crystal, symmetry, system, theory, remark, result
D022 TiAl3, -, "Co_{Al} (site 1 of 2), on 1 of 27 sublattice sites", BEEF-vdW, doubtful: it includes the strain energy of another functional's geometry, substitution energy E_sub 1.21 eV
Cd4ZnS4Se, R3m, -, DFT-PBEsol, -, "second-order elastic constant C13 43.49 GPa; second-order elastic constant C33 102.2 GPa; second-order elastic constant C44 16.39 GPa; VRH Poisson's ratio 0.360; longitudinal sound velocity vl (polycrystalline) 4.203 km/s; speed of sound (shear waves, polycrystal) 1.968 km/s"
SnSi6C, No. 1, "neutral Si_{C}, relative to the pure elements, supercell of 32 atoms", DFT-r2SCAN, -, formation energy E_f -0.82 eV
RaI4(100) surface, No. 2, t_film = 11.6 Å, DFT-PBEsol, -, mean nearest-neighbour distance 3.105 Å; slab thickness between the outermost nuclei 11.66 Å; min. internuclear distance 2.867 Å
PbO2(110) surface, No. 87, t_film = 15.9 Å, DFT-r2SCAN, -, surface formation energy 0.45 J/m^2
Mo2CoRh5, No. 38, -, DFT-PBEsol, doubtful, largest local magnetic moment (spin contribution) 0.531 μ_B
Ti7Rh(100) surface, No. 71, t_film = 6.1 Å, vdW-DF2, -, N(E) within ~0.2 eV of EF 1.741 states/eV per atom
Magnéli phase Ti5O9, -, -, MGGAC, -, N(E) within ~0.4 eV of EF 0.400 states/eV per atom; spin polarisation of the electronic states near the Fermi level 65.17 %; largest local magnetic moment (spin contribution) 0.550 μ_B
VCl3, No. 162, "2D form, layer count 2", DFT-r2SCAN, -, VBM depth below vacuum 6.63 eV
stannite Cu2ZnGeS4, No. 121, "Rh_{Cu}, on 1 of 8 sublattice sites", revTPSS, -, net spin magnetic moment per cell 2 μ_B; largest local magnetic moment (spin contribution) 1.112 μ_B
AuCu5(10-10) surface, No. 189, t_film = 15.6 Å, HSEsol, doubtful, N(E) within ~0.2 eV of EF 0.236 states/eV per atom
fluorite-type PtSn2, No. 225, "Ca_{Pt}, on 1 of 8 sublattice sites", DFT-PBEsol, -, N(E) within ~0.4 eV of EF 0.417 states/eV per atom